Compound  Symmetry  Case  Method  Remark  Result
ZrHfO4  Pc  F_O-Ti_Hf pair, polar orthorhombic phase, Hf and Zr in alternate (001) planes, charge -1, spin 1, on the O site with 2 Hf and 1 Zr at a mean 2.11 Å, about C1 symmetry, nucleus: O with 2 Zr at 2.09 to 2.21 Å, 1 Hf at 2.13 Å and 1 Ti at 2.22 Å, 2.22 Å from the atom with the most spin  DD-PBE0 on HSE06 geometries  -  a_iso(¹⁷O) 1.07 MHz; electron–nuclear dipolar coupling constant T for ¹⁷O (A∥ = A_iso + 2T) -0.95 MHz; oxygen-17 quadrupole coupling constant (QCC) -1.20 MHz; net spin within the atom's Voronoi cell 0.038 electrons
monoclinic Ga2O3  -  Ca_Ga-Li_i pair, charge +1, spin 1/2, on the Ga site with 6 O at a mean 2.00 Å, about C1 symmetry, nucleus: O with 2 Ga at 1.91 to 2.07 Å and 1 Ca at 2.31 Å, with the most spin  r2SCAN on HSE06 geometries  in a test radical the isotropic part was over 25% off the all-electron value  a_iso(¹⁷O) -92.7 MHz; electron–nuclear dipolar coupling constant T for ¹⁷O (A∥ = A_iso + 2T) -108 MHz